Computed values

solid Bi(C7H14NS2)3 (C7H14NS2 has SMILES CCCCN(CC)C(=S)[S-]), molecular solid, P$\bar{1}$, 2 f.u. per primitive cell by PBE0-D4//rev-vdW-DF2 (remark: the same calculation in rev-vdW-DF2 missed its lab check on differences between like compounds) => heat of sublimation at 298 K 230.8 kJ mol⁻¹